binary-encounter-Bethe (BEB) theory on Hartree-Fock orbitals with an ωB97M-V threshold run on gaseous GeH3(tBu), name: (tert-butyl)germane (remark: this method missed its lab check) finished: total electron-impact ionization cross section at the peak = 15.1 Å²
binary-encounter-Bethe (BEB) theory on Hartree-Fock orbitals with an ωB97M-V threshold run on gaseous Sc(NMe2)2(OH), name: bis(dimethylamido)(hydroxo)scandium (remark: not checked against measurements) finished: total electron-impact ionization cross section at the peak = 21.1 Å², electron energy at the ionization cross section maximum = 78 eV